Calculated properties

Crystal & Symmetry & Case & Functional & Remark & Result \\
\hline
surface reaction SiCl₃* → SiCl₂* + Cl* on the Si-terminated MnP-type RhSi(011) surface (axes b < a < c) & - & - & harmonic transition-state theory on r2SCAN+rVV10//rev-vdW-DF2 & the same calculation in rev-vdW-DF2 missed its lab check on barriers; no saddle, as the path falls straight to the products & log10 of the forward rate constant in s⁻¹ (200 °C) 13.0; log10 of the forward rate constant in s⁻¹ (300 °C) 13.1; log10 of the forward rate constant in s⁻¹ (400 °C) 13.0; log10 of the backward rate constant in s⁻¹ (300 °C, per site at unit coverages) 6.7 \\
4H-CSi & P6₃mc & interstitial Fe atom (Feᵢ), 4H polytype, charge 0, spin 1, about C3v symmetry, nucleus: Si with 4 C at 1.84 to 1.88 Å, 3.67 Å from the atom with the most spin & HSE06 & - & net spin on the atom (in its Voronoi cell) 0.017 electrons; net s spin on the atom (in its PAW sphere) -0.002 electrons; net p spin on the atom (in its PAW sphere) -0.005 electrons; net d spin on the atom (in its PAW sphere) 0.010 electrons \\
Si(110) covered by a monolayer of hydrogen (one atom bound to each uppermost Si) & - & reaction Si-H* + Si2H6 → Si-SiH3* + SiH4, 1.25 nm² cell, gas at 10 Pa & transition-state theory on ωB97M-V//r2SCAN+rVV10 & r2SCAN+rVV10 missed its lab check on sticking probabilities & Arrhenius activation energy of the reaction from the adsorbed state (250 °C) 2.64 eV; log10 of the rate constant of the reaction from the adsorbed state in s⁻¹ (250 °C) -14.1; log10 of the reverse rate constant in s⁻¹ (250 °C) -16.4; log10 of the reaction probability per collision (250 °C) -27.1 \\
freestanding HfO₂ membrane with (110) faces and 6 cation layers, derived from the tetragonal P42/nmc polymorph & - & indexed on a 3.6 × 3.6 × 5.2 Å cell, with 2 H2O taken up on each face per 26 Å² cell & r2SCAN+rVV10 & not checked against measurements; it may have no barrier to the lower form; only metastable & mean bond length in cation layer 1 (counted from the surface, mean of both faces) 2.183 Å; mean bond length in cation layer 2 (counted from the surface, mean of both faces) 2.122 Å; mean bond length in cation layer 3 (counted from the surface, mean of both faces) 2.148 Å \\
amorphous InGaZnO4 of low density (4.75 g/cm³) & - & Zn atom (bonded to 4 O; 3.29 Å from the defect) at an O vacancy holding two H (charge 0; as two H on metals; the missing O was bonded to 2 In, 1 Ga and 1 Zn; nearest metals Zn at 2.0 Å, Ga at 2.4 Å, In at 2.5 Å, In at 2.5 Å and Ga at 3.3 Å) & HSE06 on r2SCAN geometries & such values missed their lab check; a learned potential made the glass & quadrupole coupling C_Q of ⁶⁷Zn 32.0 MHz \\
amorphous Al₂O₃ with 7.2 OH per 100 Å² of surface & - & reaction C6H4N3* + H* → benzotriazole at a full inhibitor layer of benzotriazole (bound by benzotriazole + OH* → C6H4N3* + H2O; 3.6 per nm²), 1.11 nm² cell & transition-state theory on r2SCAN+rVV10 & this method missed its lab check on layers' densities and losses; one patch of a glass that a learned potential made; other bonds change too; the slab has a lower form & log10 of the reverse rate constant in s⁻¹ (250 °C) 11.8; Arrhenius activation energy of desorption of the gaseous product (250 °C) 1.53 eV; log10 of the prefactor of desorption of the gaseous product in s⁻¹ (250 °C) 17.7; log10 of the rate constant of desorption of the gaseous product in s⁻¹ (250 °C) 3.0 \\
clean Ru(0001) surface & - & reaction Ru(chd)(CO)3 → Ru(chd)(CO)2* + CO* (Ru(chd)(CO)3 = tricarbonyl(1,3-cyclohexadiene)ruthenium) at a full inhibitor layer of trimethoxy(propyl)silane (bound by Si(nPr)(OMe)3 → SiC6H15O3* + ½ H2; 1.9 per nm²), less one molecule per cell,, 1.57 nm² cell & optB88-vdW//r2SCAN+rVV10 & not checked against measurements & reaction energy (from the separated reactants to the adsorbed products) -3.73 eV \\
rhombohedral FOY & R-3m & interstitial N atom (Nᵢ) & r2SCAN & - & distance from the N atom to its nearest neighbour, O (charge +3) 1.30 Å; distance from the N atom to its nearest neighbour, O (charge +2) 1.38 Å \\
OH-terminated α-cristobalite SiO₂(101), 4.9 single SiOH/nm² & - & reaction Hf-O-H* + GaMe3 → Hf-O-GaMe2* + CH4 (next cycle's ligand exchange; following O-H* + HfCl4 → O-HfCl3* + HCl and then O-HfCl3* + H2O → O-HfCl2(OH)* + HCl and then O-HfCl2(OH)* + H2O → O-HfCl(OH)2* + HCl and then O-HfCl(OH)2* + H2O → O-Hf(OH)3* + HCl; the grafted Hf is bonded to one O and one OH of the surface), 1.63 nm² cell & RPBE//r2SCAN+rVV10 & not checked against measurements & adsorption energy before reaction (negative if bound) 0.11 eV; reaction energy (from the separated reactants to the separated products) -0.72 eV; reaction energy (from the separated reactants to the separated products, at the best site found) -1.07 eV; reaction energy (from the separated reactants to the adsorbed products, before desorption) -0.66 eV; desorption energy of the gaseous product -0.06 eV \\
bare Mo(110) & - & ordered monolayer of the alkyne C20H38 (R-C≡CH → RCC* + ½ H2, R = octadecyl), 4.77 molecules per nm², 1 per cell & rev-vdW-DF2 & this kind of calculation missed its lab check & monolayer thickness (from the uncoated surface's top atom to the molecules', not counting H) 21.1 Å \\
W(NtBu)2(NMe2)2 adsorbed on β-Si3N4(0001) with 6.0 F and 6.0 NH per nm² & - & coverage 0.67 per nm², intact & RPBE-D3//r2SCAN+rVV10 & not checked against measurements & adsorption energy (negative if bound) -0.74 eV \\
amorphous In-Ga-Zn oxide (In:Ga:Zn = 2:1:2) & - & O atom (bonded to 2 Ga and 1 Zn at 1.82 to 1.98 Å), defect-free, quenched sample 2 & LAK on r2SCAN geometries & such values missed their lab check; a learned potential made the glass & quadrupole coupling C_Q of ¹⁷O 4.50 MHz \\